DFT results

We ran r2SCAN+rVV10 on non-crystalline S-Ge-Te (34 at.% Ge and 26 at.% Te, balance S) (remark: a learned potential made the glass) and found that its mass density is 3.946 g/cm^3, its elastic modulus is 19.1 GPa, its average coordination number Z is 2.69, its average bond length d_avg is 2.402 Å and its per-atom formation energy is -0.149 eV per atom.
We ran a learned potential on amorphous As27Si18S28.6Te26.4 and found that its mass density is 3.520 g/cm^3, its number density is 31.11 atoms/nm³ and its MCN is 2.661.
When non-crystalline S-Sb-Te (35 at.% Sb and 27 at.% Te, balance S) is calculated with r2SCAN+rVV10 (remark: a learned potential made the glass), the mass density is 4.877 g/cm^3, the elastic modulus is 21.9 GPa, the average bond length d_avg is 2.642 Å and the per-atom formation energy is -0.115 eV per atom.
We ran r2SCAN+rVV10 on amorphous Si24Te76 (remark: a learned potential made the glass) and found that its mass density is 4.775 g/cm^3, its elastic modulus is 16.2 GPa, its average coordination number Z is 2.53, its average bond length d_avg is 2.605 Å and its per-atom formation energy is 0.0467 eV per atom.
When non-crystalline Si-Li-O (cation ratio Si:Li = 83:17) is calculated with r2SCAN+rVV10 (remark: a learned potential made the glass), the mass density is 2.272 g/cm^3, the elastic modulus is 68.7 GPa, the mean number of nearest neighbours around a cation is 3.96, the average bond length d_avg is 1.682 Å and the per-atom formation energy is -2.90 eV per atom.
We ran r2SCAN+rVV10 on non-crystalline Si-B-O (cation ratio Si:B = 63:37) (remark: a learned potential made the glass) and found that its mass density is 2.085 g/cm^3, its mean number of nearest neighbours around a cation is 3.62, its average bond length d_avg is 1.541 Å and its per-atom formation energy is -2.82 eV per atom.
When non-crystalline La-Ba-Hf-O (cation ratio La:Ba:Hf = 71:20:9) is calculated with r2SCAN+rVV10 (remark: a learned potential made the glass), the mass density is 6.228 g/cm^3, the elastic modulus is 68.5 GPa, the mean number of nearest neighbours around a cation is 6.20, the average bond length d_avg is 2.475 Å and the per-atom formation energy is -3.53 eV per atom.
When non-crystalline La-Al-Si-O (cation ratio La:Al:Si = 50:29:21) is calculated with a learned potential, the mass density is 4.730 g/cm^3, the number density is 68.16 atoms/nm³ and the mean cation co-ordination number is 5.624.
We ran a learned potential on amorphous Si55Al27Y18 oxide and found that its mass density is 2.898 g/cm^3, its number density is 72.13 atoms/nm³ and its mean cation co-ordination number is 4.495.
When non-crystalline Bi-Nb-Ti-Hf-O (cation ratio Bi:Nb:Ti:Hf = 31:30:28:11) is calculated with r2SCAN+rVV10 (remark: a learned potential made the glass), the mass density is 6.430 g/cm^3, the elastic modulus is 87.7 GPa, the mean number of nearest neighbours around a cation is 5.88, the average bond length d_avg is 2.108 Å and the per-atom formation energy is -2.71 eV per atom.
When non-crystalline B20.4Si15.9Al4.5O39N20.1 is calculated with r2SCAN+rVV10 (remark: a learned potential made the glass), the mass density is 2.318 g/cm^3, the elastic modulus is 92.5 GPa, the mean number of nearest neighbours around a cation is 3.49, the average bond length d_avg is 1.574 Å and the per-atom formation energy is -2.09 eV per atom.
We ran r2SCAN+rVV10 on non-crystalline Ge3Te4Se3 (remark: a learned potential made the glass) and found that its mass density is 4.883 g/cm^3, its elastic modulus is 17.5 GPa, its average coordination number Z is 2.62, its average bond length d_avg is 2.538 Å and its per-atom formation energy is -0.0503 eV per atom.
We ran r2SCAN+rVV10 on non-crystalline Ta-Bi-Pb-O (cation ratio Ta:Bi:Pb = 50:30:20) (remark: a learned potential made the glass) and found that its mass density is 8.078 g/cm^3, its elastic modulus is 54.2 GPa, its mean number of nearest neighbours around a cation is 5.55, its average bond length d_avg is 2.173 Å and its per-atom formation energy is -2.37 eV per atom.
We ran r2SCAN+rVV10 on amorphous Zr50Ti30Bi20 oxide (remark: a learned potential made the glass) and found that its mass density is 5.851 g/cm^3, its elastic modulus is 113 GPa, its mean number of nearest neighbours around a cation is 6.15, its average bond length d_avg is 2.122 Å and its per-atom formation energy is -3.15 eV per atom.
When amorphous Sb45In20Ge5S30 is calculated with r2SCAN+rVV10 (remark: a learned potential made the glass), the mass density is 5.387 g/cm^3, the elastic modulus is 35.8 GPa, the average coordination number Z is 3.29, the average bond length d_avg is 2.722 Å and the per-atom formation energy is -0.179 eV per atom.
When non-crystalline Se-Te-Ge (32 at.% Te and 13 at.% Ge, balance Se) is calculated with r2SCAN+rVV10 (remark: a learned potential made the glass), the mass density is 4.810 g/cm^3, the elastic modulus is 15.4 GPa, the average coordination number Z is 2.33, the average bond length d_avg is 2.506 Å and the per-atom formation energy is -0.0197 eV per atom.